ZrAsP in P4/nmm
functional: DFT-LDA
mean atomic volume: 16.9 Å³/atom

YHfPdCu in F-43m
functional: MS1
mean atomic volume: 19.1 Å³/atom

ZrTi3Au4Al4 in C2/m
functional: EAM (force field)
remark: doubtful: it relaxed to a cell whose proportions differ from the given one's by over 8%
mean atomic volume: 18.4 Å³/atom

W2Nb2GeSi7 in P4mm
functional: HSE12
mean atomic volume: 14.0 Å³/atom